Ge3N4 in P31c, -1% biaxial strain in the (0001) plane; DFT-LDA; electron effective mass 0.28 m_e
LaB12Pb in P4/mmm, +2% biaxial strain in the (001) plane; DFT (PBEsol); electronic DOS in a window of about ±0.4 eV centered on the Fermi energy 0.102 states/eV per atom; ΔE vs. the undeformed cell 11.18 meV/atom; mean in-plane normal stress in the tension-positive convention 8.505 GPa
ordered AlP$_{0.5}$As$_{0.5}$ in R3m, (0001) in-plane biaxial strain of +1%; GW (G0W0 from PBE); calculated lowest direct bandgap 2.931 eV
C2 Rh6 Sc1 Se2 in Pm, (010) in-plane biaxial strain of +2%; DFT (PBEsol) (remark: doubtful); ΔE vs. the undeformed cell 4.689 meV/atom
Co1 Ni1 Si4 in P4/mmm, [001] axis strained uniaxially by +1.5%; AM05; average volume per atom 13 A^3/atom
MgCuNF in P3m1; DFT (PBE) (remark: without LO-TO splitting); ω$_{max}$(Γ) 658 cm⁻¹
Cu1 In4 Ni1 in I422; DFT (PBE) (remark: doubtful: it includes the strain energy of another functional's geometry); E$_{form}$ 0.0 eV per atom
Hf3 In4 Ru2 V2 in Pbam; DFT (PBE); maximum local spin moment 0.000 μ_B
Hf1 O4 Sn1 in R-3m; optB88-vdW; average volume per atom 11 A^3/atom
K8Te3Se in Pm-3m; DFT (PBE); volumetric mass density 2.405 g/cm^3; mean nearest-neighbour (NN) spacing 3.461 Å; unit-cell edge length a 8.117 Å; Te-site bond length averaged over the 8 nearest neighbours 3.542 Å
Pb5CdTe6 in C2/m; LAK; average volume per atom 36 A^3/atom
Cd2 In1 N1 in Cmcm; DFT (PBE) (remark: doubtful); average volume per atom 21 A^3/atom
Cd1 Cu2 O4 Sn1 in P-31m; DFT-LDA (remark: doubtful: it includes the strain energy of another functional's geometry); E$_{form}$ -1.2 eV per atom
Ba1 Mn1 Sb2 in I4/mmm, at p = 4 GPa; r2SCAN meta-GGA; net spin moment 0.0 μB per atom
ordered MoSe$_{0.25}$S$_{1.75}$ in Cm; MACE-MPA-0+D3(BJ) (machine-learned potential); lowest q = 0 optical phonon frequency ν$_{opt}$ (minus sign if imaginary) 25.11 cm⁻¹
h-boron nitride; GLLB-SC; electron effective mass 0.67 m_e